Computed values

Task: estimate the optB86b-vdW result for the rutile titanium dioxide(100) surface (P42/mnm) (6.9 Å film) (remark: doubtful: it includes the strain energy of another functional's geometry).
Answer: surface energy σ 1.15 J m-2
When TiO2 (rutile, P42/mnm) is measured, the mean surface energy is 2.2 J/m² (surface enthalpy).

Q: What does PBE+D3(BJ) give for a sheet of Sb2SSeTe (R3m) (1 layer)?
A: The reciprocal of the direction-averaged inverse hole effective mass is 0.542 mₑ.

Q: What does r2SCAN give for the rock salt lithium hydride(001) surface (10.1 Å film) (remark: doubtful)?
A: The slab thickness d between the centres of the outermost atoms is 7.954 angstrom and the shortest nearest-neighbor distance is 1.948 angstrom.

Q: What does PBEsol give for a neutral arsenic-on-antimony antisite defect (site 3 of 3) in ordered AlAs0.5Sb0.5 (P1) (24-atom cell, from the pure elements)?
A: The E_form is -0.68 eV.